Computed values

Calculations on a (1 0 0) slab of Al$_{5}$PSb$_{4}$ (space group I$\bar{4}$) (14.2 Å film) with HSE06 yield an EA of 4.31 eV.
Calculations on As at the O position ($\mathrm{As_{O}}$) in 2H delafossite cuprous aluminate (1 in 16) with HSE06 yield a calculated maximum bandgap in the neighbourhood of the Fermi energy of 1.142 eV, a calculated E$_{gap}$ (HOMO-LUMO) of 0.000 eV, a net spin magnetisation per cell of 1 Bohr magnetons and a maximum spin magnetic moment on a single atom of 0.232 Bohr magnetons.
Calculations on P at the Se position ($\mathrm{P_{Se}}$) (6-fold site) in Ge$_{2}$Se$_{3}$ (space group R$\bar{3}$m) (1 in 21) with vdW-DF3-opt2 (remark: doubtful: it includes the strain energy of another functional's geometry) yield a substitutional energy of 0.61 eV.
Calculations on Na$_{3}$LiTi$_{4}$Ir$_{4}$Sn$_{4}$ (space group P$\bar{4}$3m) with HSE06 yield a calculated band gap E$_{g}$ of 1.78 eV.
With GGA-PBEsol, we obtain for In$_{2}$GaAlSe$_{6}$ (space group C2/c) a V/N of 25.7 Å³/atom.
With r²SCAN, we obtain for a neutral Ti vacancy in TiTa3Nb2C3 (space group P3m1) (36-atom cell) a mean outward displacement of first-shell atoms from the defect site of 0.084 Å and a maximum host-atom displacement Δr$_{max}$ of 0.097 Å.
Calculations on a (1 1 0) slab of Ta$_{2}$S$_{3}$ (space group P2$_{1}$/m) (5.7 Å film) with PET-OMAD-S (machine-learned potential) yield a surface formation energy of 0.53 J/m^2.
With LDA, we obtain for Y$_{2}$Pt$_{3}$CuGe$_{4}$ (space group C222) a near-Fermi-level density of states (DOS, window half-width ≈ 0.4 eV) of 0.430 states/eV per atom.
Calculations on N at the S position ($\mathrm{N_{S}}$) (next to 2 Mn and 1 Ni) in MnNiS$_{4}$ (space group Imma) (12.5% N) with r²SCAN (remark: not the ground state) yield an a-axis length of 6.462 Å, a length of lattice vector b of 6.716 Å, a c-axis lattice parameter of 9.336 Å, a doped-site bond distance d$_{avg}$, averaged over the 3 nearest neighbours of 1.893 Å and a relative change in volume per atom of -5.586 %.
With GGA-PBEsol, we obtain for a (0 1 0) slab of NbRh (space group P2$_{1}$/m) (13.6 Å film) a surface formation energy of 2.52 J/m^2.
Calculations on a (100)-oriented CaTaNO2 surface (space group I4/mcm, no. 140) (8.1 Å film) with SOGGA yield an EA of 3.31 eV.
Calculations on MgSnIn$_{4}$S$_{8}$ (space group R3m) with GGA-PBEsol yield a near-Fermi-level density of states (DOS, window half-width ≈ 0.4 eV) of 0.197 states/eV per atom.